- N dangling bond (backed by three Ga) near the interface of Si3N4 on the polar faces of GaN, 0.8 Å into the GaN from interface 2, the N face, (000-1), of GaN against Si3N4, total charge 0, reaction: N• + H2 → N-H + H: r2SCAN+rVV10 (remark: one path at one site in one model; not checked against measurements) total-energy change from separated reactants to separated products -0.21 eV
- a Si dangling bond (backed by two Si and one Ge) near the interface of SiO2 on Si0.75Ge0.25(110) strained to Si, 0.8 Å into the Si0.75Ge0.25 from interface 2, total charge 0, reaction: Si• + HF → Si-F + H: DFT (r2SCAN) (remark: one path at one site in one model; not checked against measurements) total-energy change from separated reactants to separated products 0.50 eV